DFT results

Calculations on the Al primary knock-on atom (PKA) in aluminum(III) oxide (Al$_2$O$_3$) (corundum structure, PKA coordinated by 6 O, 190-atom supercell at 0 K, recoil direction [0.05 0.95 -1 -0.04], 38° from the direction to a bonded neighbor, impact parameter 0.8 Å with the O atom 4.3 Å ahead, single trajectory, PKA energy 17.2 eV) with r²SCAN molecular dynamics yield a recoil atom kinetic energy after 4.12 fs of 14.83 eV, a recoil atom kinetic energy after 5.21 fs of 13.46 eV, a recoil atom kinetic energy after 7.58 fs of 10.25 eV, a recoil atom kinetic energy after 11.85 fs of 6.47 eV, a recoil atom kinetic energy after 17.23 fs of 4.01 eV and a recoil atom kinetic energy after 24.11 fs of 2.26 eV. Calculations on the C primary knock-on atom (PKA) in carborundum (SiC) in F$\bar{4}$3m (primary knock-on atom with 4 bonds to Si, initial kinetic energy 29.7 eV, directed along [-0.08 -1 -0.75], 33° from head-on with a bonded neighbor, aimed 0.5 Å wide of the C atom 3.0 Å ahead, one 184-atom simulation at 0 K) with r²SCAN molecular dynamics yield a recoil atom kinetic energy after 24.18 fs of 3.81 eV, a recoil atom kinetic energy after 36.8 fs of 1.86 eV, a recoil atom kinetic energy after 54.89 fs of 0.38 eV, a recoil atom kinetic energy after 82.52 fs of 0.63 eV, a recoil atom kinetic energy after 121.45 fs of 0.08 eV and a recoil atom kinetic energy after 181.05 fs of 0.45 eV. Calculations on the Ge primary knock-on atom (PKA) in ordered Si$_{0.5}$Ge$_{0.5}$ in F$\bar{4}$3m (PKA bonded to 4 Si, 144-atom supercell, T = 0 K, recoil about 3° off [111] and 68° from the direction to a bonded neighbor, impact parameter 2.1 Å with the Si atom 4.1 Å ahead, single trajectory at a PKA energy of 13.1 eV) with r²SCAN molecular dynamics yield a recoil atom kinetic energy after 6.85 fs of 12.41 eV, a recoil atom kinetic energy after 8.8 fs of 12.08 eV, a recoil atom kinetic energy after 12.8 fs of 11.40 eV, a recoil atom kinetic energy after 19.03 fs of 10.41 eV, a recoil atom kinetic energy after 27.81 fs of 9.02 eV and a recoil atom kinetic energy after 39.89 fs of 6.83 eV. With r²SCAN molecular dynamics, we obtain for a recoiling N atom in Si3N4 (β-Si3N4 structure, off the threefold axes, bonded to 3 Si, 182-atom cell at 0 K, kicked about 3° off the line of one of its bonds, towards that neighbour, 3° from pointing at a bonded neighbour, 90° from the c axis, on a line that passes 0.1 Å from the Si atom 1.7 Å ahead, one trajectory after a recoil of 46.9 eV) a recoil atom kinetic energy after 26.1 fs of 2.97 eV, a recoil atom kinetic energy after 38.65 fs of 0.39 eV, a recoil atom kinetic energy after 59.4 fs of 1.25 eV, a recoil atom kinetic energy after 86.71 fs of 0.14 eV, a recoil atom kinetic energy after 129.64 fs of 4.70 eV and a recoil atom kinetic energy after 195.66 fs of 0.59 eV. With r²SCAN molecular dynamics, we obtain for the O primary knock-on atom (PKA) in hafnium(IV) oxide (HfO$_2$) (monoclinic baddeleyite structure, axes a < b < c, β = 99°, bonded to 4 Hf, 192-atom cell at 0 K, kicked along [-1 0.34 0.28], 20° from pointing at a bonded neighbour, on a line that passes 0.7 Å from the Hf atom 2.0 Å ahead, one trajectory after a recoil of 29.7 eV) (remark: the pseudopotentials are a few % off in the closest collision) a recoil atom kinetic energy after 311.86 fs of 0.19 eV, a recoil atom kinetic energy after 469.35 fs of 0.02 eV and a recoil atom kinetic energy after 701.85 fs of 0.01 eV. Calculations on a recoiling O atom in SiO2 (α-quartz structure, bonded to 2 Si, 180-atom cell at 0 K, kicked along [0.1 0.09 -0.19 1], 54° from pointing at a bonded neighbour, on a line that passes 1.3 Å from the Si atom 1.0 Å ahead, one trajectory after a recoil of 15.7 eV) with r²SCAN molecular dynamics yield a recoil atom kinetic energy after 27.39 fs of 1.13 eV, a recoil atom kinetic energy after 41.02 fs of 0.35 eV, a recoil atom kinetic energy after 62.54 fs of 0.53 eV, a recoil atom kinetic energy after 92.5 fs of 0.24 eV, a recoil atom kinetic energy after 141.25 fs of 0.05 eV and a recoil atom kinetic energy after 208.75 fs of 0.22 eV. Calculations on the Ge primary knock-on atom (PKA) in germanium (Ge) in Fd$\bar{3}$m (struck atom bonded to 4 Ge, 20.6 eV transferred, single event, 144 atoms per cell, 0 K, initial momentum along [-1 0.19 0], 47° off the direction to a bonded atom, Ge lying 4.5 Å downrange at a lateral offset of 1.5 Å) with r²SCAN molecular dynamics yield a recoil atom kinetic energy after 5.9 fs of 19.54 eV, a recoil atom kinetic energy after 9.04 fs of 18.30 eV, a recoil atom kinetic energy after 12.3 fs of 16.80 eV, a recoil atom kinetic energy after 17.47 fs of 14.73 eV, a recoil atom kinetic energy after 26.73 fs of 13.12 eV and a recoil atom kinetic energy after 40.26 fs of 11.89 eV. With r²SCAN molecular dynamics, we obtain for the Si primary knock-on atom (PKA) in elemental silicon (Si) in Fd$\bar{3}$m (struck atom bonded to 4 Si, 27.1 eV transferred, single event, 144 atoms per cell, 0 K, initial momentum along [-0.04 -0.73 1], 35° off the direction to a bonded atom, Si lying 3.8 Å downrange at a lateral offset of 0.6 Å) a recoil atom kinetic energy after 3.32 fs of 25.61 eV, a recoil atom kinetic energy after 5.03 fs of 23.63 eV, a recoil atom kinetic energy after 7.76 fs of 19.51 eV, a recoil atom kinetic energy after 10.77 fs of 16.53 eV, a recoil atom kinetic energy after 16.13 fs of 15.33 eV and a recoil atom kinetic energy after 24.42 fs of 10.09 eV. With r²SCAN molecular dynamics, we obtain for the O primary knock-on atom (PKA) in disilicon dinitride oxide (Si$_2$N$_2$O) (sinoite structure, c < b < a, PKA bonded to 2 Si, 200-atom supercell, 0 K, recoil along [0.34 -0.12 -1], 70° from the direction to a bonded neighbor, impact parameter 0.9 Å with the N atom 3.4 Å ahead, single trajectory, PKA energy 10.9 eV) a recoil atom kinetic energy after 29.07 fs of 0.74 eV, a recoil atom kinetic energy after 41.29 fs of 0.46 eV, a recoil atom kinetic energy after 62.34 fs of 0.11 eV, a recoil atom kinetic energy after 93.92 fs of 0.17 eV, a recoil atom kinetic energy after 139.53 fs of 0.11 eV and a recoil atom kinetic energy after 209.71 fs of 0.11 eV. Calculations on the N primary knock-on atom (PKA) in aluminium nitride (AlN) in P6$_3$mc (WZ, PKA coordinated by 4 Al, 192 atoms, 0 K, [-1 0.57 0.43 0.55] recoil, 33° to a PKA→bonded neighbor vector, impact parameter b = 1.0 Å for Al 1.6 Å downrange, single run, E$_{PKA}$ = 20.6 eV) with r²SCAN molecular dynamics yield a recoil atom kinetic energy after 26.38 fs of 1.17 eV, a recoil atom kinetic energy after 39.42 fs of 0.61 eV, a recoil atom kinetic energy after 60.47 fs of 0.47 eV, a recoil atom kinetic energy after 88.54 fs of 0.13 eV, a recoil atom kinetic energy after 130.65 fs of 0.57 eV and a recoil atom kinetic energy after 197.31 fs of 0.32 eV. Calculations on the As primary knock-on atom (PKA) in gallium monoarsenide (GaAs) in F$\bar{4}$3m (struck atom bonded to 4 Ga, 15.7 eV transferred, single event, 144 atoms per cell, 0 K, initial momentum along [0.17 -1 0.01], 48° off the direction to a bonded atom, Ga lying 4.4 Å downrange at a lateral offset of 1.6 Å) with r²SCAN molecular dynamics yield a recoil atom kinetic energy after 59.62 fs of 4.32 eV, a recoil atom kinetic energy after 91.76 fs of 1.23 eV, a recoil atom kinetic energy after 133.45 fs of 0.50 eV, a recoil atom kinetic energy after 200.95 fs of 0.63 eV, a recoil atom kinetic energy after 305.5 fs of 0.25 eV and a recoil atom kinetic energy after 455.5 fs of 0.36 eV.